Calculated properties

Task: estimate the DFT (PBEsol) result for a neutral native Au interstitial (Au_i) in tetragonal Au4Hf2ZrSn4 intermetallic [I-42m] (supercell size: 33 atoms).
Answer: computed gap between filled and empty levels 0.000 eV

Q: What does DFT (PBEsol) give for Br on a lattice site (Br_Ge) in Ge (germanium) (sublattice concentration 1/54)?
A: The computed gap between filled and empty levels is 0.000 eV.